DFT results

Pd7Mn (Fm-3m) / PBEsol (remark: not the ground state; doubtful: two programs disagree under PBEsol) / density of states within about 0.2 eV of the Fermi level: 1.317 states/eV per atom / spin polarisation near the Fermi level: -9.98 % / largest spin moment on one atom: 4.078 μB
VO2(R), ε_[110] = -1%, uniaxial / LDA / density of states within about 0.2 eV of the Fermi level: 0.615 states/eV per atom / spin polarisation near the Fermi level: 61.98 % / largest spin moment on one atom: 0.762 μB
Ta4CN3 (Pmm2) / LAK / density of states within about 0.2 eV of the Fermi level: 0.429 states/eV per atom
Nb6TiZr2 (Fmmm), 3 GPa / WC / density of states within about 0.2 eV of the Fermi level: 1.572 states/eV per atom